HfCl4 adsorbed on a full inhibitor layer of (dimethylamino)dimethyl(3,3,3-trifluoropropyl)silane (bound by SiMe2(C2H4CF3)(NMe2) + H* → SiC5H10F3* + C2H7N; 2.1 per nm²) on amorphous SiO<sub>2</sub> with 4.1 OH/nm² (1.45 nm² cell) was studied in transition-state theory on ωB97M-V//r2SCAN+rVV10 (remark: not checked against measurements; one patch of a glass that a learned potential made; the slab has a lower form; with estimated vibrations), where its Arrhenius activation energy for molecular desorption (250 °C) equals 0.81 eV, its decadic logarithm of the molecular desorption rate constant in s⁻¹ at 150 °C equals 7.6, its decadic logarithm of the molecular desorption rate constant in s⁻¹ at 250 °C equals 9.5 and its decadic logarithm of the molecular desorption rate constant in s⁻¹ at 350 °C equals 10.7.
The reaction HfCl4 → HfCl3* + Cl* at a full inhibitor layer of aniline (bound by aniline → C6H6N* + H*; 3.6 per nm²), less one molecule per cell, on bare CoSi2(111), ending in a Si-Co-Si trilayer (1.10 nm² cell, gas at 10 Pa) was studied in transition-state theory on rev-vdW-DF2//r2SCAN+rVV10 (remark: not checked against measurements; an unconfirmed saddle; the product can fall back, so it assumes a further step that takes 1 s; with estimated vibrations), where its log10 of net reaction events per site per second at 150 °C, disregarding competing reactions equals -1.5, its log10 of net reaction events per site per second at 250 °C, disregarding competing reactions equals -3.7 and its log10 of net reaction events per site per second at 350 °C, disregarding competing reactions equals -5.2.
The reaction MoCl5 → MoCl4* + Cl* at a full inhibitor layer of benzaldehyde (bound by benzaldehyde → benzaldehyde*; 2.2 per nm²), less one molecule per cell, on bare TiN(100) (1.78 nm² cell) was studied in r2SCAN+rVV10 (remark: an unconfirmed saddle; other bonds change too; the inhibitors move aside, over an unknown barrier), where its transition-state Bader charge of the reacting Ti atom equals 1.93 e, its transition-state Bader charge of the reacting Mo atom equals 1.36 e and its transition-state Bader charge of the reacting Cl atom equals -0.68 e.
The reaction MoO2(acac)2 → MoO(acac)2* + O* (MoO2(acac)2 = bis(acetylacetonato)dioxomolybdenum) at a full inhibitor layer of acetic acid (bound by AcOH → C2H3O2* + ½ H2; 7.4 per nm²), less one molecule per cell, on clean tungsten (110) surface (1.48 nm² cell) was studied in r2SCAN+rVV10 (remark: not checked against measurements; the inhibitors move aside, over an unknown barrier), where its reaction energy before product desorption, relative to the separated reactants equals -1.14 eV.
The reaction Mo(CO)6 → MoC5O5* + CO* on adsorbate-free (010) face of NiSi (Miller indices referred to the Pnma cell with b shortest) (1.13 nm² cell) was studied in r2SCAN+rVV10 (remark: the slab has a lower form), where its transition-state Bader charge of the reacting Ni atom equals -0.38 e, its transition-state Bader charge of the reacting Si atom equals 0.28 e, its transition-state Bader charge of the reacting Mo atom equals 1.45 e and its transition-state Bader charge of the reacting C atom equals 0.85 e.
The reaction Ru(EtCp)2 → C14H17Ru* + H* (by C-H scission; Ru(EtCp)2 = bis(ethylcyclopentadienyl)ruthenium) at a full inhibitor layer of aniline (bound by aniline → C6H6N* + ½ H2; 3.0 per nm²) on clean rhodium (111) surface (0.99 nm² cell) was studied in rev-vdW-DF2//r2SCAN+rVV10 (remark: not checked against measurements; its electronic state is in doubt; r2SCAN+rVV10's magnetism here may be an artefact), where its transition-state energy relative to the separated reactants equals 0.87 eV, its inhibitor-induced shift in transition-state energy (inhibited minus uninhibited surface, each at its best site) equals 2.30 eV and its reaction energy before product desorption, relative to the separated reactants equals 0.66 eV.
Within r2SCAN+rVV10, the reaction O-H* + MoCl5 → O-MoCl4* + HCl at a full inhibitor layer of (dimethylamino)trimethylsilane (bound by SiMe3(NMe2) + H* → SiC3H9* + C2H7N; 3.4 per nm²), less one molecule per cell, on Si(100)-(2×1), with one OH and one H on each dimer, and every OH on the same side of the row (1.18 nm² cell) (remark: not checked against measurements; an electron may have moved between the precursor and the surface; its electronic state is in doubt) is found to have a barrier height measured from the adsorbed state of 1.43 eV.
Tricarbonyl(trimethylenemethane)ruthenium adsorbed on a full inhibitor layer of 1,3-diisopropylimidazol-2-ylidene (bound by IiPr → C9H15N2* + ½ H2; 1.9 per nm²) on clean ruthenium (0001) surface (1.57 nm² cell) was studied in rev-vdW-DF2//r2SCAN+rVV10 (remark: not checked against measurements), where its E<sub>ads</sub> of the molecule (negative = bound) equals -0.38 eV.
Within transition-state theory on rev-vdW-DF2//r2SCAN+rVV10, the reaction C4H9S* + H2O → BuSH + OH* at a full inhibitor layer of butanethiol (bound by BuSH + OH* → C4H9S* + H2O; 4.1 per nm²) on amorphous MoO3 with 4.1 OH per nm² (a model of molybdenum's native oxide) (1.46 nm² cell, gas at 10 Pa) (remark: r2SCAN+rVV10 missed its lab check on layers' densities and losses; an upper limit; from a constrained structure, not a true saddle; one patch of a glass that a learned potential made; with estimated vibrations) is found to have an Arrhenius activation energy of the surface reaction starting from the adsorbed state at 250 °C of 1.37 eV, a log10 k<sub>fwd</sub> (k<sub>fwd</sub> in s⁻¹, adsorbed reactant) at 250 °C of 1.3 and a lg of the reactive collision probability at the surface at 250 °C of -11.3.
The reaction [C6H5N]H* + Hf(NMe2)4 → [C6H5N]Hf(NMe2)3* + HNMe2 (Hf(NMe2)4 = tetrakis(dimethylamido)hafnium) at a full inhibitor layer of aniline (bound by aniline + OH* → C6H6N* + H2O; 3.3 per nm²), less one molecule per cell, on La<sub>2</sub>O<sub>3</sub>(0001) (hexagonal, hydroxylated, 10.0 OH/nm²) (1.20 nm² cell) was studied in r2SCAN+rVV10 (remark: not checked against measurements; the slab has a lower form; the surface has many forms, and lower ones may exist), where its transition-state energy relative to the separated reactants equals 0.28 eV, its barrier height measured from the adsorbed state equals 1.20 eV, its reaction energy before product desorption, relative to the separated reactants equals -0.11 eV and its overall energy change of reaction from isolated reactants to isolated products equals -0.11 eV.
Within optB88-vdW//r2SCAN+rVV10, the reaction O-H* + Si(nPr)(OMe)3 → O-Si(nPr)(OMe)2* + MeOH (Si(nPr)(OMe)3 = trimethoxy(propyl)silane) on β-Si3N4(0001) with 6.0 OH and 6.0 NH per nm² (1.50 nm² cell) (remark: not checked against measurements; the slab has a lower form) is found to have a reaction energy before product desorption, relative to the separated reactants of -0.98 eV, an overall energy change of reaction from isolated reactants to isolated products of -0.84 eV and an energy of desorption of the volatile product of 0.14 eV.
The reaction C6H9* + H2O → hexyne + OH* at a full inhibitor layer of 3-hexyne (bound by hexyne → C6H9* + ½ H2; 3.4 per nm²) on clean cobalt (0001) surface (1.47 nm² cell) was studied in optB88-vdW//r2SCAN+rVV10 (remark: r2SCAN+rVV10 missed its lab check on layers' densities and losses), where its reaction energy before product desorption, relative to the separated reactants equals -0.33 eV, its overall energy change of reaction from isolated reactants to isolated products equals 0.98 eV and its energy of desorption of the volatile product equals 1.31 eV.